Computed values

We ran ωB97M-V/SMD//B3LYP-D4 on the cleavage of the Ta–O bond by H₃PO₄ in water for the TaO(OH)₂-OTaO(OH)₂ cluster model of Ta₂O₅ (1 additional explicit water molecule(s), 1 M etchant, pathway starting with coordination of the new group to the metal) (remark: this method missed its lab check; includes the metal's uptake of water; the metal may hold too few waters; forms with a further bridge, which can be much lower, were left out) and found that its electronic energy of the product complex relative to the separated reactants is -113.4 kJ/mol.
We ran DFT-r2SCAN on scandium substituting for cadmium (Sc_Cd) in cubic CdTe (charge +1, atom: Te with 1 Sc at 2.81 Å and 3 Cd at 2.90 Å, 2.8 Å from the defect) and found that its Bader charge of Te (ground state) is -0.81 e and its change in the Bader charge of Te (from the perfect crystal) is -0.21 e.
When the reaction O-H* + ZnMe2 → O-ZnMe* + CH4 (first ligand exchange) on amorphous InGaZnO₄ with 6.9 × 10¹⁴ OH groups/cm² (1.16 nm² supercell) is calculated with HSE06-D3(BJ)//r2SCAN+rVV10 (remark: not checked against measurements; one patch of a glass that a learned potential made), the adsorption energy before reaction (negative if bound) is -0.97 eV, the reaction energy (from the separated reactants to the separated products) is -1.24 eV, the reaction energy (from the separated reactants to the separated products, at the best site found) is -1.44 eV, the reaction energy (from the separated reactants to the adsorbed products, before desorption) is -1.49 eV and the desorption energy of the gaseous product is 0.25 eV.
When the reaction (CH3)2NNH2* → N(CH3)2* + NH2* on Rh(111) precovered with 2.5 Me-amd per nm² (1.57 nm² cell, Me-amd: N,N'-dimethylacetamidinate) is calculated with RPBE//rev-vdW-DF2 (remark: the reactant is unbound in this method, so this means little), the activation barrier from the adsorbed reactant is 0.44 eV.
We ran ωB97X-D3(BJ) on the reactant adduct in the vapor-phase protolysis step TaI₅ + CH₃CH₂OH → Ta(CH₃CH₂O)I₄ + HI (in the singlet electronic state) and found that its Ta-I distance (bond that the reaction breaks) is 2.70 Å, its Ta-I Mayer bond order (bond that the reaction breaks) is 1.12, its H-O distance (bond that the reaction breaks) is 0.97 Å, its H-O Mayer bond order (bond that the reaction breaks) is 0.92, its Ta-O distance (bond that the reaction forms) is 2.28 Å and its Ta-O Mayer bond order (bond that the reaction forms) is 0.34.
We ran harmonic transition-state theory on r2SCAN+rVV10//rev-vdW-DF2 on the surface reaction Si₂H₆_ad → SiH₃SiH₂_ad + H_ad on Si-terminated MoSi₂(112) (tetragonal phase) in the presence of 6.5 coadsorbed Br per nm² (surface cell area 1.24 nm²) (remark: the same calculation in rev-vdW-DF2 missed its lab check on clean surfaces' barriers; the surface itself rearranges; the layer has a lower arrangement that the search missed) and found that its log10 of the forward rate constant in s⁻¹ (200 °C) is 2.5, its log10 of the forward rate constant in s⁻¹ (300 °C) is 4.1 and its log10 of the forward rate constant in s⁻¹ (400 °C) is 5.1.
When the reaction (CH3)2NNH2* → N(CH3)2* + NH2* on Ru(0001) precovered with 1.3 dmpd per nm² (1.59 nm² cell, dmpd: 2,4-dimethylpentadienyl) is calculated with RPBE//rev-vdW-DF2 (remark: the clean surface's cell may differ in width), the energy of the transition state less that on the clean surface, both relative to the gas is 0.48 eV.
We ran RPBE//r2SCAN+rVV10 on the clean Mo(211) surface after uptake of 6.2 Br atoms/nm² (0.97 nm² surface cell) (remark: r2SCAN+rVV10 missed its lab check on level shifts; r2SCAN+rVV10's magnetism here may be an artefact) and found that its work function is 4.51 eV and its change in work function from the unmodified surface is 0.58 eV.
When the reaction CCHCHCHC* → CHCHC* + CHC* on Al/Cu-terminated θ-CuAl₂(101) is calculated with rev-vdW-DF2 (remark: not checked against measurements), the reaction energy (each species adsorbed separately) is 0.50 eV.
When adsorbed ZrCl₄ on the Al-terminated ZrAl₃(110) slab in the D0₂₃ structure is calculated with rev-vdW-DF2, the zero-point energy change on adsorption is 0.02 eV, the net Bader charge on the adsorbate is -1.52 e, the work function change on adsorption (one adsorbate per 1.47 nm²) is 0.18 eV and the highest harmonic wavenumber of the adsorbate is 292 cm-1.
When a Ga atom (bonded to 4 O; 2.62 Å from the defect) at interstitial H (charge -1; as a hydroxyl; nearest metals Zn at 2.4 Å, Zn at 2.5 Å, Ga at 2.6 Å, Ga at 2.7 Å and Zn at 2.7 Å) in a-Ga-Zn-O (cation ratio Ga:Zn = 1:1) is calculated with DFT-r2SCAN (remark: such values missed their lab check; a learned potential made the glass; metals trap two of the electrons; includes a lasting rearrangement of the glass; the sign means little, as η is near 1), the quadrupole coupling C_Q of ⁷¹Ga is -6.3 MHz and the field-gradient asymmetry η is 0.96.
When the band of the symmetric Si-H stretch of SiH3 bonded to Ge (one mode per cell) at the reacting site after the step SiH3CH3(g) → SiH3* + CH3* (at the two atoms of one dimer (bare Si and bare Ge)) on otherwise H-covered Si(001)-2×1 (2.4 nm² cell) is calculated with r2SCAN+rVV10 (remark: the product may have lower forms), the mean length of the stretching bonds is 1.485 Å and the Cartesian force constant between the bond's two atoms (along the bond) is 16.6 eV/Å².
When the surface reaction TiF₄* + H* ⟶ TiF₃* + HF* on the Si/Ti-terminated Ti₅Si₃(0001) slab is calculated with rev-vdW-DF2 (remark: the program warned about an electronic state), the Ti-F distance in the transition state (breaking bond) is 2.10 Å, the F-H distance in the transition state (forming bond) is 1.23 Å, the magnitude of the transition state's imaginary frequency (rigid slab) is 1088 cm-1, the net Bader charge on the adsorbate in the transition state is -1.01 e and the zero-point correction to the forward barrier is -0.10 eV.
When the etch step (*O)SiF3 + HF(g) + HF(g) → *OH + HF(g) + SiF4(g) (HF breaking the last Si-O back bond, with a second HF as the proton's relay; once the site has reacted with 2 HF) on amorphous SiO₂ with a surface concentration of 1.4 free –OH sites/nm² (scission of the 1.59 Å bond at the Si with starting bonds Si-F 1.56, 1.57, 1.58 Å and Si-O 1.59 Å, in-plane cell area 1.45 nm²) is calculated with RPBE//r2SCAN+rVV10 (remark: not checked against measurements; one patch of a glass that a learned potential made; one site of one small amorphous model; the surface is metastable, as it has a lower form), the co-adsorption energy of both molecules before reaction (negative if bound) is -0.70 eV, the reaction energy (from the separated reactants to the separated products) is -0.33 eV, the reaction energy (from the separated reactants to the adsorbed products, before desorption) is -0.23 eV and the desorption energy of both gaseous products is -0.09 eV.
We ran G0W0@ωB97X-D3(BJ)//ωB97X-D3(BJ) on gaseous SiMe(NCO) (name: (isocyanato)(methyl)silicon) and found that its binding energy of occupied level 7 (counted from the highest, with levels of like energy grouped) is 17.4 eV and its binding energy of occupied level 8 (counted from the highest, with levels of like energy grouped) is 19.4 eV.
We ran DFT-HSE06 on phosphorus substituting for oxygen (P_O) in α-quartz GeO₂ (space group P3₁21) (remark: this charge state isn't settled) and found that its distance from the P atom to its nearest neighbour, O (charge +7) is 1.53 Å, its displacement of the P atom from the lattice site (charge +7) is 2.72 Å, its distance from the P atom to its nearest neighbour, O (charge +6) is 1.52 Å, its displacement of the P atom from the lattice site (charge +6) is 2.80 Å and its displacement of the P atom from the lattice site (charge +3) is 1.95 Å.
When osmium substituting for hafnium (Os_Hf) in monoclinic HfO₂ (charge +3, spin 1/2, about C1 symmetry, nucleus: O with 1 Os at 1.95 Å and 3 Hf at 2.23 to 2.37 Å, 1.95 Å from the atom with the most spin) is calculated with r2SCAN on HSE06 geometries, the quadrupole coupling eQVzz/h of ¹⁷O is -6.04 MHz and the net spin on the atom (in its Voronoi cell) is 0.047 electrons.
We ran r2SCAN+rVV10 on the reaction Si-Si + CH3OH → Si-OCH3 + H-Si of one molecule with one Si-Si bond in amorphous hydrogenated silicon with 10 at.% hydrogen content (simulated as H₁₂Si₁₀₈) (one typical bond, r = 2.38 Å, CN = 4 for the attacked Si and 4 for the leaving Si, all neighbors Si, leaving-atom angles to the bond 96°/110°/131°) (remark: this method missed its lab check on reaction energies; a learned potential made the glass; some cells of the glass have a lower form; the search may have missed a lower form) and found that its free energy of reaction (each gas at 1 bar, 25 °C) is 2.37 eV, its free energy of reaction (each gas at 1 bar, 400 °C) is 3.08 eV and its free energy of reaction (each gas at 1 bar, 900 °C) is 3.96 eV.
We ran ωB97M-V//ωB97X-D3(BJ) on the gas-phase protolysis Nb((CH3)3CN)(N(CH3)2)3 + (CH3)2NNH2 → Nb(CH3N(CH3)NH)((CH3)3CN)(N(CH3)2)2 + HN(CH3)2 (remark: this method missed its lab check on activation energies) and found that its activation enthalpy at 298 K (from separated reactants, singlet path) is 14.7 kJ/mol.
We ran r2SCAN+rVV10//rev-vdW-DF2 on the reaction 5/2 W(s) + CH3CH2I(g) → 1/2 WI2(s) + 2 WC(s) + 5/2 H2(g) (remark: not checked against measurements) and found that its electronic reaction energy is -0.57 eV, its reaction free energy with each gas at 1 bar (200 °C) is -1.60 eV, its reaction free energy with each gas at 1 bar (300 °C) is -1.71 eV and its reaction free energy with each gas at 1 bar (400 °C) is -1.83 eV.
When an O atom (bonded to 1 In, 1 Ga and 1 Zn; 3.76 Å from the defect) at interstitial H (charge +1; as a hydroxyl; nearest metals Ga at 2.4 Å, Zn at 2.6 Å, In at 3.0 Å, Ga at 3.1 Å and Zn at 3.3 Å) in amorphous In-Ga-Zn oxide (In:Ga:Zn = 1:3:2) is calculated with LAK on r2SCAN geometries (remark: such values missed their lab check; a learned potential made the glass), the quadrupole coupling C_Q of ¹⁷O is 5.49 MHz.
We ran collision theory for hard spheres 5 Å across on WOCl₄ + GeH₂ → WO(GeH₂Cl)Cl₃ (insertion, gas phase) (remark: not checked against measurements; no saddle was found, and the real rate may be far lower; may be far slower at low pressure) and found that its log10 of an upper bound on the rate constant in cm³ molecule⁻¹ s⁻¹ (100 °C, high-pressure limit) is -9.5, its log10 of an upper bound on the rate constant in cm³ molecule⁻¹ s⁻¹ (200 °C, high-pressure limit) is -9.5, its log10 of an upper bound on the rate constant in cm³ molecule⁻¹ s⁻¹ (300 °C, high-pressure limit) is -9.5 and its log10 of an upper bound on the rate constant in cm³ molecule⁻¹ s⁻¹ (400 °C, high-pressure limit) is -9.4.
We ran DFT-r2SCAN on O_i in a-In-Ga-O (In:Ga = 1:2) (charge -2, as an oxide ion, with O bonded to Ga at 1.98 Å, In at 2.13 Å, In at 2.14 Å) (remark: a learned potential made the glass) and found that its highest harmonic wavenumber of the defect's atoms, with the host held is 511 cm-1 and its Bader charge of that O is -1.29 e.
When the band of the O-H stretch of weakly hydrogen-bonded OH bonded to Al (3 modes per cell) at the reacting site before the step O-H* + SiMe3(NMe2) → O-SiMe3* + HNMe2 on AlN(101̄0) surface with each top-layer Al capped by one OH and each top-layer N by one H (cell area 0.9 nm²) is calculated with r2SCAN+rVV10, the harmonic wavenumber (intensity-weighted mean) is 3751 cm-1 and the harmonic wavenumber with D in place of H is 2732 cm-1.